Computed values

| crystal | system | functional | remark | binding energy (positive if bound) relative to interstitial F 9.1 Å into the InP (Fermi level at mid-gap of InP) [eV] | binding energy (positive if bound) relative to interstitial F 9.1 Å into the InP (Fermi level at the CBM of InP) [eV] |
|---|---|---|---|---|---|
| near-interface V_P-F defect in an Al2O3/In-terminated InP(001) stack | distance into InP from interface 1: 2.0 Å (upper cation-terminated (001) face of InP, Al2O3 overlayer) | DFT (r2SCAN) | one site in one model; includes a wider rearrangement of the stack; its depth differs with its charge; not checked against measurements | 1.66 | 1.52 |